DFT results

| Compound | System | Theory | Si–Ge distance to the leaving group [Å] | Si–F bond distance (new bond) [Å] | Angle θ between the newly formed bond and the bond to the leaving group (LG) [degrees] |
|---|---|---|---|---|---|
| INT2 for Si–Ge cleavage by HF in the SiGe cluster model SiH(SiH3)2-GeH3 in aqueous solution | 3 further explicit waters, etchant at 1 mol/L, associative path; at this point: with the bond broken and a new group on the center | B3LYP-D4/C-PCM | 3.691 | 1.674 | 169 |